DFT results

Calculations on the Ni$_\text{Ga}$ defect in alpha-Ga$_2$O$_3$ in #167 (charge -1, 2 unpaired electrons, no free-carrier scattering, 1e20 defects/cm³, 300 K, relaxation-time approximation) with HSE06 (partly with r²SCAN force constants) + T-matrix and Boltzmann transport (remark: the same calculation in r2SCAN missed its lab check on dopants that give free carriers; the defect's scattering is probably a little low; leaves out scattering by the defect's spin or reorientation) yield a phonon frequency at 50% thermal conductivity accumulation of 2.6 THz and a cutoff phonon mean free path for 50% accumulation of κ$_{lat}$ of 60 nm.
Calculations on the I$_\text{C}$ defect in beta-SiC (charge +1, no free-carrier scattering, 1e20 defects/cm³, 300 K, relaxation-time approximation) with r²SCAN + T-matrix and Boltzmann transport (remark: this method missed its lab check on dopants that give free carriers; the defect's scattering is probably a little low; may not be converged in the phonon mesh) yield a phonon frequency at 50% thermal conductivity accumulation of 4.5 THz and a cutoff phonon mean free path for 50% accumulation of κ$_{lat}$ of 190 nm.
With PBEsol (partly with r²SCAN force constants) + T-matrix and Boltzmann transport, we obtain for the Se$_\text{Si}$ defect in diamond cubic Si in #227 (neutral, 1e20 defects/cm³, 300 K, relaxation-time approximation) (remark: the same calculation in r2SCAN missed its lab check; rough, as its electronic state depends on the k-points; the force constants are rough; sensitive to a small gap between the defect's levels) a phonon frequency at 50% thermal conductivity accumulation of 1.3 THz and a cutoff phonon mean free path for 50% accumulation of κ$_{lat}$ of 1500 nm.